Simulation summary

[ωB97M-V/SMD//B3LYP-D4] the second transition state in the aqueous cleavage of the Si-O bond of Si(OH)3-OSiH3 (a cluster model of SiO2) by HF with acetic acid, 3 further explicit waters, etchant at 1 mol/L, its parts already together, associative path; at this point: H transfer: bond order (Wiberg) of the Si–O linkage to the departing fragment = 0.68, IAO-derived charge of the silicon center = 1.91 e, IAO atomic charge on the departing O atom = -1.02 e
[PBEsol] La₂Rh₃Si₅ in Ibam, r2SCAN structure, axes c < a < b: v_F (Fermi-surface average) = 3.09 ×10⁵ m/s
[optB88-vdW//rev-vdW-DF2] CH₃(a) → CH₂(a) + H(a) on HfN(100)-Hf/N (remark: the same calculation in rev-vdW-DF2 missed its lab check; the program warned about an electronic state): activation barrier relative to the adsorbed reactant = 1.49 eV
[r2SCAN] a-In–Ga–Zn–O with cation ratio In:Ga:Zn = 2:1:3, 12 Ga atoms, defect-free, quenched sample 2 (remark: not checked against measurements; a learned potential made the glass): initial-state Ga 1s core-level shift (CLS) from the mean binding energy of all Ga sites, averaged over the 9 with 4 O nearest neighbours = 0.03 eV, initial-state Ga 1s core-level shift (CLS) from the mean binding energy of all Ga sites, averaged over the 3 with 5 O nearest neighbours = -0.09 eV